First-principles data

Sb2AsBi (I-42d) / DFT (PBEsol) / formation energy per atom 0.12 eV atom⁻¹
tetragonal Fe₄GaIr₂Sn (P-4m2, #115) / HSEsol / volume 13.8 A^3/atom
trigonal C₂In₂TaTi₃ (P3m1, #156) / HISS+SOC / volume 14.7 A^3/atom
tetragonal CaSnTe₂ (P4/mmm, #123) / r2SCAN meta-GGA / average electron effective mass 0.11 m_e
Fe2Si (P-62m) / r2SCAN meta-GGA / magnetization M 1.47 Bohr magnetons per atom
orthorhombic GaMn₄Tl (Cmmm, #65) / DFT (PBEsol) / formation energy per atom 0.23 eV atom⁻¹
211 MAX phase AlCV₂ / r2SCAN meta-GGA / volume 11.8 A^3/atom
KSrSb (P4/nmm) / DD-RSH-CAM / theoretical Eg (direct) 2.074 eV / median optical excitation energy 3.958 eV
hexagonal S₂Zr (P6₃mc, #186), biaxially strained by -0.5% in the (0001) plane / MACE-MPA-0+D3(BJ) (machine-learned potential) / volume 22.2 A^3/atom
Mg2Sn3O8 (C2/m) / HSE06 hybrid DFT / theoretical energy gap 4.23 eV
tetragonal Ca₃O₇V₂ (I4/mmm, #139), using the Sr₃V₂O₇ cell parameters / HSE06 hybrid DFT / maximum site-projected spin moment 1.075 μB
trigonal Br₂GeLa₂ (P-3m1, #164), shear strain of +1.12% between the [1-100] and [11-20] directions / HSE06+D3 / theoretical Eg (direct) 0.818 eV / hole effective mass (harmonic mean over directions) 0.802 m_e / strain energy 0.325 meV atom⁻¹ / shear stress σs 0.271 GPa
rhombohedral Hf₂MnRu₃ (R-3m, #166) / PET-OMat-S (machine-learned potential) (remark: without LO-TO splitting) / top zone-centre optical mode 307 1/cm
cubic Ag₃V (Pm-3m, #221) / HSE06 hybrid DFT / DOS within ~0.2 eV of EF 0.279 states/eV per atom / spin polarisation in the vicinity of the Fermi level -15.51 % / maximum site-projected spin moment 2.810 μB
orthorhombic Fe₂Mn₃NiPt₂ (Pmm2, #25), biaxially strained by -1.5% in the (001) plane / r2SCAN meta-GGA / DOS within ~0.2 eV of EF 0.884 states/eV per atom / spin polarisation in the vicinity of the Fermi level -21.31 % / maximum site-projected spin moment 3.422 μB
orthorhombic Bi₂SbTi₃ (Cmcm, #63) / r2SCAN meta-GGA / ρ 8.772 g/cm³ / mean distance to the closest neighbouring atom 2.785 Å / lattice constant a 3.668 Å / b 10.31 Å / c 13.69 Å / average nearest-neighbor distance at the 9-coordinate Ti site 3.007 Å